Calculated properties

crystal; system; theory; remark; maximum harmonic vibrational wavenumber of H [cm-1]; H Bader charge [e]
substitutional hydrogen on an oxygen site, H_O, in amorphous indium hafnium zinc oxide (In:Hf:Zn = 3:1:2); charge +1, with H bonded to Zn at 1.73 Å, In at 2.13 Å, Zn at 2.25 Å, Hf at 2.37 Å, and 2.68 Å from the nearest O; r2SCAN; "a learned potential made the glass; this method's wavenumbers just missed their lab check"; 1278; -0.54